compound; functional; remark; result
melt-quenched amorphous 91TiO2·9SiO2; DFT (r2SCAN); a learned potential made the glass; static dielectric constant 29.819
melt-quenched amorphous Hf0.5La0.39Al0.11O1.43N0.214; r2SCAN+rVV10; a learned potential made the glass; "mean Born charge (Al) 2.81 e; mean Born charge (Hf) 4.68 e; mean Born charge (La) 4.19 e; mean Born charge (N) -3.07 e; mean Born charge (O) -2.53 e"